{"compound": "La6Ir2PtNi", "space_group": "R3", "system": "neutral H interstitial, 30-atom cell, from the pure elements", "method": "DFT-HSE06", "remark": "doubtful: it includes the strain energy of another functional's geometry", "energy of formation [eV]": -0.6}
{"compound": "Ba2Au3CuAs4", "space_group": "C222", "system": "Ag substituting for Au (5-fold site), 1 in 9", "method": "DFT-r2SCAN", "density of electronic states g(E) within roughly 0.4 eV on either side of the Fermi level [states/eV per atom]": 0.355}